First-principles data

* rock-salt SrSe [Fm-3m]: G0W0 from r2SCAN (with r2SCAN's spin-orbit coupling added) calculated least direct gap by G0W0 with spin-orbit coupling 4.52 eV, calculated excess of the least direct gap over the band gap by G0W0 with spin-orbit coupling 0.64 eV
* ordered AgGa₀.₅Al₀.₅Te₂ [I4̄, no. 82]: G0W0 from r2SCAN (with r2SCAN's spin-orbit coupling added) calculated least direct gap by G0W0 with spin-orbit coupling 1.61 eV, calculated excess of the least direct gap over the band gap by G0W0 with spin-orbit coupling 0.00 eV
* BiRbO₂ [C2/c, no. 15]: G0W0 from r2SCAN (with r2SCAN's spin-orbit coupling added) calculated least direct gap by G0W0 with spin-orbit coupling 3.74 eV, calculated excess of the least direct gap over the band gap by G0W0 with spin-orbit coupling 0.00 eV
* pyroxene-type GaBiO₃: G0W0 from r2SCAN (with r2SCAN's spin-orbit coupling added) calculated least direct gap by G0W0 with spin-orbit coupling 3.40 eV, calculated excess of the least direct gap over the band gap by G0W0 with spin-orbit coupling 0.11 eV
* TiNbSbO6 [P-1]: G0W0 from r2SCAN (with r2SCAN's spin-orbit coupling added) calculated least direct gap by G0W0 with spin-orbit coupling 3.94 eV, calculated excess of the least direct gap over the band gap by G0W0 with spin-orbit coupling 0.00 eV
* GaBiSe₃ [Ama2, no. 40]: G0W0 from r2SCAN (with r2SCAN's spin-orbit coupling added) calculated least direct gap by G0W0 with spin-orbit coupling 1.79 eV, calculated excess of the least direct gap over the band gap by G0W0 with spin-orbit coupling 0.09 eV
* Cd₃Te₂S [P3m1, no. 156]: G0W0 from r2SCAN (with r2SCAN's spin-orbit coupling added) calculated least direct gap by G0W0 with spin-orbit coupling 0.97 eV, calculated excess of the least direct gap over the band gap by G0W0 with spin-orbit coupling 0.00 eV
* SbAsSe₃ [Pnma, no. 62]: G0W0 from r2SCAN (with r2SCAN's spin-orbit coupling added) calculated least direct gap by G0W0 with spin-orbit coupling 0.87 eV, calculated excess of the least direct gap over the band gap by G0W0 with spin-orbit coupling 0.04 eV
* In₂BeSe₄ [I4̄2m, no. 121]: G0W0 from r2SCAN (with r2SCAN's spin-orbit coupling added) calculated least direct gap by G0W0 with spin-orbit coupling 2.22 eV, calculated excess of the least direct gap over the band gap by G0W0 with spin-orbit coupling 0.00 eV
* Ca₃SiO₅ [P6₃mc, no. 186]: G0W0 from r2SCAN calculated least direct gap by G0W0 with spin-orbit coupling 5.28 eV, calculated excess of the least direct gap over the band gap by G0W0 with spin-orbit coupling 0.00 eV
* AlSbSe₃ [Cmc2₁, no. 36]: G0W0 from r2SCAN (with r2SCAN's spin-orbit coupling added) calculated least direct gap by G0W0 with spin-orbit coupling 2.31 eV, calculated excess of the least direct gap over the band gap by G0W0 with spin-orbit coupling 0.16 eV
* Ag2InAlTe4 [I-4]: G0W0 from r2SCAN (with r2SCAN's spin-orbit coupling added) calculated least direct gap by G0W0 with spin-orbit coupling 1.46 eV, calculated excess of the least direct gap over the band gap by G0W0 with spin-orbit coupling 0.00 eV